Q: What does r2SCAN+rVV10 give for the reaction MoOCl4 → MoOCl3* + Cl* on W(110)-(2×1)-O (0.5 ML, threefold hollow sites) (slab cell with a surface area of 1.13 nm²) (remark: a structure isn't fully relaxed)?
A: The Mo-Cl distance at the transition state (a bond that the reaction breaks) is 2.83 Å and the lower bound on the transition state's imaginary frequency is 78 cm-1.

Q: What does transition-state theory on rev-vdW-DF2//r2SCAN+rVV10 give for the reaction Cl* + Si3H8 → SiH3* + SiH2(SiH3)Cl on Si(100) (2×1) reconstructed surface with every dimer atom capped by one Cl (at a gas pressure of 10 Pa, in a 1.18 nm² simulation cell) (remark: this method missed its lab check on sticking probabilities; a higher saddle may lie on the way; a lower path may exist; other bonds change too; the saddle covers only part of the step)?
A: The log10 of the net rate per site in s⁻¹, ignoring competing reactions (150 °C) is -17.7, the log10 of the net rate per site in s⁻¹, ignoring competing reactions (250 °C) is -14.6, the log10 of the net rate per site in s⁻¹, ignoring competing reactions (350 °C) is -12.5 and the log10 of the net rate per site in s⁻¹, ignoring competing reactions (450 °C) is -10.9.

Task: estimate the optB88-vdW//r2SCAN+rVV10 result for the reaction Mo(C6H6)2 → Mo(C6H6)* + C6H6 on amorphous TiO2 with 4.1 OH per 100 Å² of surface (slab cell with a surface area of 1.46 nm²) (remark: not checked against measurements; its electronic state is in doubt; one patch of a glass that a learned potential made).
Answer: desorption energy of the gaseous product 0.67 eV

Task: estimate the transition-state theory on r2SCAN+rVV10 result for the reaction TiI4 → TiI3* + I* on bare Cu(111) (0.88 nm² cell, gas at 10 Pa) (remark: this method missed its lab check on sticking probabilities).
Answer: Arrhenius activation energy of the reaction from the adsorbed state (250 °C) 0.19 eV, log10 of the prefactor of the reaction from the adsorbed state in s⁻¹ (250 °C) 12.4, log10 of the rate constant of the reaction from the adsorbed state in s⁻¹ (250 °C) 10.6, log10 of the reverse rate constant in s⁻¹ (250 °C) 11.9 and log10 of the forward rate per site in s⁻¹, ignoring the reverse reaction (250 °C) 4.0

Q: What does r2SCAN+rVV10 give for H2 adsorbed on disordered RuO2 layer on Ru(0001), with 3.8 OH per nm² (a model of ruthenium's native oxide), carrying the product of WF6 → WF5* + F* (with further changes of bonds) (1.57 nm² cell) (remark: not checked against measurements; one patch of a glass that a learned potential made; the precursor's own reaction is doubtful)?
A: The molecular adsorption energy (negative if bound) is -0.10 eV.

Task: estimate the transition-state theory on HSE06-D3(BJ)//r2SCAN+rVV10 result for the reaction O-H* + Ni(dmap)2 → O-Ni(dmap)* + Hdmap (Ni(dmap)2 = bis(1-dimethylamino-2-propoxo)nickel) at a full inhibitor layer of (dimethylamino)trimethylsilane (bound by SiMe3(NMe2) + H* → SiC3H9* + C2H7N; 2.8 per nm²), less one molecule per cell, on amorphous SiO2 with 4.1 OH per 100 Å² of surface (at a gas pressure of 10 Pa, in a 1.45 nm² simulation cell) (remark: not checked against measurements; no saddle was found; one patch of a glass that a learned potential made; the products lie above the transition state; the slab has a lower form; with estimated vibrations).
Answer: log10 of the net rate per site in s⁻¹, ignoring competing reactions (150 °C) -0.4, log10 of the net rate per site in s⁻¹, ignoring competing reactions (250 °C) 0.7 and log10 of the net rate per site in s⁻¹, ignoring competing reactions (350 °C) 1.4

Q: What does transition-state theory on ωB97M-V//r2SCAN+rVV10 give for the reaction O-H* + Hf(NMe2)4 → O-Hf(NMe2)3* + HNMe2 (Hf(NMe2)4 = tetrakis(dimethylamido)hafnium) at a full inhibitor layer of 1-hexyne (bound by BuCCH + OH* → C6H9* + H2O; 5.0 per nm²), less one molecule per cell, on amorphous HfO2 with 6.7 OH per 100 Å² of surface (at a gas pressure of 10 Pa, in a 1.19 nm² simulation cell) (remark: not checked against measurements; a surface atom is drawn up, over an unknown barrier; an unconfirmed saddle; one patch of a glass that a learned potential made; with estimated vibrations)?
A: The Arrhenius activation energy of the reaction from the adsorbed state (250 °C) is 1.62 eV, the log10 of the rate constant of the reaction from the adsorbed state in s⁻¹ (250 °C) is -5.7, the log10 of the reverse rate constant in s⁻¹ (250 °C) is 6.2 and the log10 of the reaction probability per collision (250 °C) is -16.2.

Q: What does rev-vdW-DF2//r2SCAN+rVV10 give for the reaction [C2H3O2]* + Ru(acac)2(CO)2 → [C2H3O2]Ru(acac)2(CO)* + CO (Ru(acac)2(CO)2 = bis(acetylacetonato)dicarbonylruthenium) at a full inhibitor layer of acetic acid (bound by AcOH → C2H3O2* + ½ H2; 7.6 per nm²), less one molecule per cell, on bare Ru(0001) surface (slab cell with a surface area of 1.57 nm²) (remark: not checked against measurements; an unconfirmed saddle; the top may be a constrained point on the way into the layer)?
A: The transition-state energy (relative to the separated reactants) is 2.30 eV and the activation barrier (from the adsorbed state) is 3.06 eV.

Task: estimate the rev-vdW-DF2//r2SCAN+rVV10 result for tetrakis(dimethylamido)hafnium adsorbed on GaN(0001) surface terminated by OH on three quarters of the top Ga and by H2O on the remaining quarter (slab cell with a surface area of 1.05 nm²) (remark: not checked against measurements; a lower, reacted state exists; the polar slab has an unscreened field; the slab has a lower form).
Answer: molecular adsorption energy (negative if bound) -0.78 eV

Task: estimate the r2SCAN+rVV10 result for the reaction LaCp3 → La(C5H5)2* + C5H5* (LaCp3 = tris(cyclopentadienyl)lanthanum) at a full inhibitor layer of aniline (bound by aniline → C6H6N* + ½ H2; 4.5 per nm²) on pristine (100) surface of TiN (slab cell with a surface area of 1.78 nm²) (remark: not checked against measurements; a surface atom is drawn up, over an unknown barrier; from a constrained structure, not a true saddle; its electronic state is in doubt).
Answer: activation barrier (from the adsorbed state) 7.98 eV

Task: estimate the transition-state theory on rev-vdW-DF2//r2SCAN+rVV10 result for bis(ethylcyclopentadienyl)ruthenium adsorbed on pristine (100) surface of TiC (at a gas pressure of 10 Pa, in a 1.21 nm² simulation cell) (remark: not checked against measurements).
Answer: log10 of the equilibrium fractional coverage by the intact molecule, ignoring reactions (250 °C) -6.3

Q: What does transition-state theory on r2SCAN+rVV10 give for H2 adsorbed on amorphous WO3 with 4.1 OH per nm² (a model of tungsten's native oxide), carrying the product of O-H* + Ru(acac)3 → O-Ru(acac)2* + Hacac (slab cell with a surface area of 1.46 nm²) (remark: not checked against measurements; one patch of a glass that a learned potential made; the precursor's own reaction is doubtful)?
A: The log10 of the rate constant of molecular desorption in s⁻¹ (450 °C) is 13.2.

Task: estimate the transition-state theory on optB88-vdW//r2SCAN+rVV10 result for the reaction Ru(EtCp)* + H2 → RuH(EtCp)* + H* (with that H on an atom that held the fragment) on amorphous Al2O3 (7.2 OH per nm²) after chemisorption of (ethylcyclopentadienyl)(dimethylpentadienyl)ruthenium as O-Ru(EtCp)* at O-H* sites with release of Hdmpd (at a gas pressure of 10 Pa, in a 1.11 nm² simulation cell) (remark: not checked against measurements; one patch of a glass that a learned potential made; the slab has a lower form).
Answer: log10 of the reverse rate constant in s⁻¹ (250 °C) 10.0

Q: What does rev-vdW-DF2//r2SCAN+rVV10 give for the reaction Cl* + Hf(NMe2)4 → NMe2* + HfCl(NMe2)3 (Hf(NMe2)4 = tetrakis(dimethylamido)hafnium) on β-Si3N4(0001) with Cl and NH coverages of 6.0 and 6.0 nm⁻² (slab cell with a surface area of 1.50 nm²) (remark: r2SCAN+rVV10 missed its lab check on barriers)?
A: The activation barrier (from the adsorbed state) is 2.03 eV and the transition-state energy (relative to the separated reactants) is 1.51 eV.

Q: What does transition-state theory on r2SCAN+rVV10 give for the reaction [C6H5N]H* + Zr(NMe2)4 → [C6H5N]Zr(NMe2)3* + HNMe2 (Zr(NMe2)4 = tetrakis(dimethylamido)zirconium) at a full inhibitor layer of aniline (bound by aniline + OH* → C6H6N* + H2O; 2.3 per nm²), less one molecule per cell, on hydroxylated monoclinic ZrO2(-111) with 4.5 bridging OH nm⁻² (at a gas pressure of 10 Pa, in a 1.33 nm² simulation cell) (remark: not checked against measurements; with estimated vibrations)?
A: The log10 of the net rate per site in s⁻¹, ignoring competing reactions (150 °C) is -1.7, the log10 of the net rate per site in s⁻¹, ignoring competing reactions (250 °C) is -0.2 and the log10 of the net rate per site in s⁻¹, ignoring competing reactions (350 °C) is -1.5.

Q: What does transition-state theory on rev-vdW-DF2//r2SCAN+rVV10 give for the reaction Ta(NMe2)5 → Ta(NMe2)4* + NMe2* (Ta(NMe2)5 = pentakis(dimethylamido)tantalum) at a full inhibitor layer of acetic acid (bound by AcOH → C2H3O2* + ½ H2; 5.2 per nm²) on bare TaN(100) (cubic, distorted) (at a gas pressure of 10 Pa, in a 1.54 nm² simulation cell) (remark: not checked against measurements; from a constrained structure, not a true saddle; its electronic state is in doubt; the ideal slab's distortion is peculiar to this cell; with estimated vibrations)?
A: The log10 of the rate constant of the reaction from the adsorbed state in s⁻¹ (250 °C) is -32.3.